Simulation summary

(10-10) facet of LaCl3, reaction La(HCOO)* + 2 Cl* → La vacancy + LaCl2(HCOO)(g) at a top La atom (originally bonded to 8 Cl), 1.96 nm² surface cell | HSE06-D3(BJ)//r2SCAN+rVV10 (remark: not checked against measurements) | energy to desorb the etch product 5.18 eV
surface-fluorinated monoclinic HfO2(-111) (F coverage: 18.3 atoms/nm²), reaction Hf(dmae)* + 3 F* → Hf vacancy + HfF3(dmae)(g) (dmae = 2-dimethylaminoethoxide) at a top Hf atom (originally bonded to 6 F; already out on the surface, 6.3 Å from its lattice site), 1.31 nm² cell of a rebuilt version of the surface | HSE06-D3(BJ)//r2SCAN+rVV10 (remark: not checked against measurements; the surface has many rebuilt forms, and lower ones may exist; the surface is metastable, as it has a lower form) | energy to desorb the etch product 2.88 eV
fluorinated (0001)-oriented alpha-phase Al2O3, fluorine areal density 15.3×10¹⁴ cm⁻², reaction Al(PEt3)2* + 3 F* → Al vacancy + AlF3(PEt3)2(g) at a top Al atom (originally bonded to 3 O and 3 F), 1.37 nm² surface cell | ωB97M-V//r2SCAN+rVV10 (remark: not checked against measurements; a state may be metastable) | energy to desorb the etch product 2.96 eV